First-principles data

Formula	Space group	Case	Theory	Remark	Result	measured
BaSrCa2O2Te2	P3m1	-	MACE-MPA-0 (machine-learned potential)	-	minimum optical phonon frequency ω_min at the Γ point (imaginary modes negative) 46.84 cm^-1	-
Mg₃Zn₃Te₅Se	Cm, monoclinic	-	r2SCAN+rVV10	-	minimum optical phonon frequency ω_min at the Γ point (imaginary modes negative) 47.45 cm^-1	-
CuMg₂AlS₄	I4̄, tetragonal	-	r2SCAN	-	minimum optical phonon frequency ω_min at the Γ point (imaginary modes negative) 94.93 cm^-1	-
Mn3Ni	Pm-3m	-	optB86b-vdW	doubtful	minimum optical phonon frequency ω_min at the Γ point (imaginary modes negative) 17.21 cm^-1	-
Sr₂MnSnO₆	I4/m, tetragonal	-1.2% biaxial strain in the (001) plane	PET-OMat-S (machine-learned potential)	-	minimum optical phonon frequency ω_min at the Γ point (imaginary modes negative) 54.72 cm^-1	-
Hf₂AlSi₂	Immm, orthorhombic	-	SG4	-	minimum optical phonon frequency ω_min at the Γ point (imaginary modes negative) 93.33 cm^-1	-
Nb2WB6	R-3m	on the lattice of Mo2WB6	PET-OMat-S (machine-learned potential)	-	minimum optical phonon frequency ω_min at the Γ point (imaginary modes negative) 127.3 cm^-1	-
Al2B3N5	I-4m2	at 2.5 GPa	PBEsol	-	minimum optical phonon frequency ω_min at the Γ point (imaginary modes negative) 206.2 cm^-1	-
Ba₂N₂I	C2/c, monoclinic	on the lattice of Ba2N2Br	r2SCAN	-	minimum optical phonon frequency ω_min at the Γ point (imaginary modes negative) 63.02 cm^-1	-
GaN	R3m	+1.6% biaxial strain in the (0001) plane	r2SCAN+D4	-	minimum optical phonon frequency ω_min at the Γ point (imaginary modes negative) 91.24 cm^-1; ε∞ (isotropic average) 5.553; direction-averaged n(0) 2.356	unstrained GaN (P63mc): electronic permittivity 5.35; unstrained GaN (wurtzite, P63mc): refractive index 2.4 (at 555 nm, 300 K)
CsRb₂Ir₃S₆	Cm, monoclinic	-1% biaxial strain in the (001) plane	r2SCAN	-	minimum optical phonon frequency ω_min at the Γ point (imaginary modes negative) 71.39 cm^-1	-
Na₄AuI₂Cl	P2/m, monoclinic	-	r2SCAN	-	minimum optical phonon frequency ω_min at the Γ point (imaginary modes negative) 31.91 cm^-1; ε∞ (isotropic average) 3.553; direction-averaged n(0) 1.885	-
NiO₂F₂	P1̄, triclinic	-	rVV10	-	minimum optical phonon frequency ω_min at the Γ point (imaginary modes negative) 147.1 cm^-1	-
magnesium nitride	P6₃/mmc, hexagonal	-1.5% biaxial strain in the (0001) plane	HSE12	-	minimum optical phonon frequency ω_min at the Γ point (imaginary modes negative) 142.8 cm^-1	-
LaLuPt2	Amm2	-	HISS	-	minimum optical phonon frequency ω_min at the Γ point (imaginary modes negative) 67.27 cm^-1	-
LiSrZnF₆	P312, trigonal	-	PET-MAD-S 1.6 (machine-learned potential)	-	minimum optical phonon frequency ω_min at the Γ point (imaginary modes negative) 89.67 cm^-1	-